Simulation summary

Crystal  Space group  Case  Theory  Result
zinc thiogallate  P-42m  -  r2SCAN meta-GGA  r2SCAN-BTE phonon thermal conductivity at 300 K, maximised over all directions 16.70 W/mK
Mg4ZnTe5  R3m  temperature: 300, grain: 1  r²SCAN+rVV10  r2SCAN-BTE phonon thermal conductivity at 300 K, maximised over all directions 9.07 W/mK; average lattice thermal conductivity κ_L at 300 K without isotope scattering (Boltzmann transport equation, r2SCAN) 8.91 W/mK; r2SCAN BTE 4ph share of heat-carrying phonon scattering at T = 300 K 17.5 %; r2SCAN BTE mean free path Λ_50 at 50% thermal conductivity accumulation at 300 K 74.7 nm; lattice thermal conductivity along the a axis at 300 K from the Boltzmann transport equation with r2SCAN 9.07 W/mK; lattice thermal conductivity along the b axis at 300 K (BTE, r2SCAN) 9.07 W/mK